Simulation summary

Pm-3m SmRh(110) on P63mc GaN(10-10) / r2SCAN+rVV10 with HSE06 band edges (remark: this method failed a lab check: a barrier's change between two metals on one substrate; 4f levels left out) / n-type barrier height 1.10 eV / p-type barrier height 2.10 eV
TiAl(101)/Al2O3(100) (β-gallia structure) / r2SCAN+rVV10 with HSE06 band edges / n-type barrier height 2.36 eV
α-Ta(110)/orthorhombic CsCuO(110) / r2SCAN+rVV10 with HSE06 band edges (remark: this method failed a lab check: a barrier's change between two metals on one substrate) / n-type barrier height 1.56 eV / p-type barrier height 0.62 eV
TaB2/InAlAs2(001) stack / r2SCAN with HSE06 band edges (remark: this method failed a lab check: a barrier's change between two contacts on one III–V crystal; this method failed a lab check: a barrier's change between two nitrides or other such compounds on Si or Ge) / n-type barrier height 0.51 eV / p-type barrier height 0.85 eV
A15 Nb3Au(110)/rhombohedral LaAlO3(11-20) / r2SCAN+rVV10 with HSE06 band edges (remark: this method failed a lab check: a barrier's change between two metals on one substrate) / n-type barrier height 0.98 eV / p-type barrier height 4.26 eV
Ni(111)/HfO2(110) (polar orthorhombic hafnia structure) / r2SCAN+rVV10 with HSE06 band edges / n-type barrier height 2.86 eV [experimental value: Ni on HfO2: Schottky barrier for electrons = 3.4 eV (ALD film on (100) Si, internal photoemission)]
orthorhombic PtSi(101)/hexagonal SrP(10-10) / r2SCAN+rVV10 with HSE06 band edges (remark: this method failed a lab check: a barrier's change between two metals on one substrate) / n-type barrier height 0.56 eV / p-type barrier height 0.57 eV
HfN on 4H-SiC(000-1) / r2SCAN with HSE06 band edges (remark: this method failed its lab check) / n-type barrier height 1.00 eV / p-type barrier height 2.14 eV
hexagonal MoC(10-10)/pyrite-type RuSe2(100) / r2SCAN+rVV10 with HSE06 band edges (remark: this method failed a lab check: a barrier's change between two metals on one substrate) / n-type barrier height -0.10 eV / p-type barrier height 1.33 eV
Dy/Ga2AsP(110) stack / r2SCAN with HSE06 band edges (remark: this method failed a lab check: a barrier's change between two contacts on one III–V crystal; this method failed a lab check: a barrier's change between two nitrides or other such compounds on Si or Ge; 4f levels left out) / n-type barrier height 0.94 eV / p-type barrier height 0.87 eV
Sn(100) on Pb-ended PbTiO3(100) (tetragonal perovskite structure) / r2SCAN+rVV10 with HSE06 band edges / n-type barrier height 1.30 eV
Im-3m Cr(100) on I-42d CuInTe2(001) / r2SCAN+rVV10 with HSE06 band edges (remark: this method failed a lab check: a barrier's change between two metals on one substrate) / n-type barrier height 0.65 eV / p-type barrier height 0.18 eV
LaIr2/AlSb(110) stack / r2SCAN with HSE06 band edges (remark: this method failed its lab check) / n-type barrier height 1.03 eV / p-type barrier height 0.54 eV
LaCu2/InAs(001) stack / r2SCAN with HSE06 band edges (remark: this method failed its lab check) / n-type barrier height -0.67 eV / p-type barrier height 0.92 eV
Sb on AlGaN2(000-1) / r2SCAN with HSE06 band edges (remark: this method failed its lab check) / n-type barrier height 1.56 eV / p-type barrier height 2.62 eV
tetragonal ZrS(001)/tetragonal HfO2(001) / r2SCAN+rVV10 with HSE06 band edges (remark: this method failed a lab check: a barrier's change between two metals on one substrate) / n-type barrier height 1.16 eV / p-type barrier height 5.14 eV
Au/CdTe(110) stack / r2SCAN with HSE06 band edges (remark: this method failed a lab check: a barrier's change between two contacts on one III–V crystal; this method failed a lab check: a barrier's change between two nitrides or other such compounds on Si or Ge) / n-type barrier height 0.31 eV / p-type barrier height 0.93 eV [experimental value: Au on CdTe: Schottky barrier for electrons = 0.71 eV (298 K, vacuum-cleaved surface, capacitance intercept), Schottky barrier for holes = 0.73 eV (p-type)]
NiSb2/diamond(110) stack / r2SCAN with HSE06 band edges (remark: this method failed its lab check) / n-type barrier height 4.01 eV / p-type barrier height 1.28 eV
Pt(111)/Sb2O3(100) (valentinite structure) / r2SCAN+rVV10 with HSE06 band edges / n-type barrier height 1.72 eV
Si channel with a Si0.9Mg0.1O1.9 dielectric / r2SCAN with hybrid band edges (remark: a learned potential made the glass; this method failed its lab check) / CBO (Si0.9Mg0.1O1.9 relative to Si) 2.209 eV / VBO (hole barrier) 5.541 eV
Ti5Ge3/AlGaN2(000-1) stack / r2SCAN with HSE06 band edges (remark: this method failed its lab check) / n-type barrier height 1.71 eV / p-type barrier height 2.47 eV
HfC on Ga2AsP(001) / r2SCAN with HSE06 band edges (remark: this method failed a lab check: a barrier's change between two contacts on one III–V crystal; this method failed a lab check: a barrier's change between two nitrides or other such compounds on Si or Ge) / n-type barrier height 0.75 eV / p-type barrier height 1.06 eV
Be5Au/6H-SiC(000-1) stack / r2SCAN with HSE06 band edges (remark: this method failed its lab check) / n-type barrier height 1.60 eV / p-type barrier height 1.31 eV
TiAl3/SiGe(110) stack / r2SCAN with HSE06 band edges (remark: this method failed its lab check) / n-type barrier height 0.50 eV / p-type barrier height 0.53 eV